First-principles data

We ran DD-RSH-CAM on a lithium interstitial defect (Li(i)) in bromellite (beryllium oxide) and found that its r_min(Li–O), charge state q = +1 is 1.77 Å and its r_min(Li–O), charge state q = 0 is 1.78 Å.